[r²SCAN+rVV10] clean Si-Co-Si trilayer-terminated CoSi2(111), surface Si atom (bonded to 3 Co and 2 Si, and to O of the adsorbate; level with the adsorbate-free surface's top heavy atom) beside intact adsorbed N2O, coverage 0.91 per nm² (remark: at best metastable, as a reacted form is lower): min. Si-Co bond distance = 2.22 Å, Si-Co bond length (max) = 2.34 Å, length of the Si–Si bond = 2.58 Å, Si–O bond length to the adsorbate = 1.75 Å